Calculated properties

4H-SiC, Mg_Si-N_C complex, 4H polytype, charge +1, spin 1, on the hexagonal site of C and the quasi-cubic site of Si, about Cs symmetry, nucleus: Si with 4 C at 1.87 to 1.90 Å, 1.87 Å from the atom with the most spin, mean of 2 alike by DD-PBE0 on HSE06 geometries => N↑ − N↓ in the atom's Voronoi cell 0.009 electrons